Calculated properties

1. SnZrO3 [R3m, No. 160], ε_biax = -0.5% in the (0001) plane: r²SCAN E_strained − E_unstrained 0.660 meV atom⁻¹, average in-plane stress (tensile positive) -1.432 GPa
2. Co3PtSi4 [R3]: PBEsol cell parameter a 6.349 angstrom, c lattice constant 7.881 angstrom, mass density 8.769 g cm⁻³, ⟨dNN⟩ 2.342 angstrom
3. ScGa2Al3N6 [Cm]: PET-OMat-S (machine-learned potential) (remark: without LO-TO splitting) maximum zone-center phonon frequency (no LO-TO splitting) 740 1/cm
4. In2GaSb2As [P3m1]: LDA atomic volume 30 Å³ per atom